Simulation summary

formula, theory, remark, "forward barrier Ea,fwd, referenced to the adsorbed reactant [eV]"
formation of C5H5* and SiH₂* from cyclo[CH(SiH₂)CHCHCHCH]* on PtSi(011) with Si termination (lattice constants b < a < c), optB88-vdW//rev-vdW-DF2, the same calculation in rev-vdW-DF2 missed its lab check; a much lower path may exist, 1.17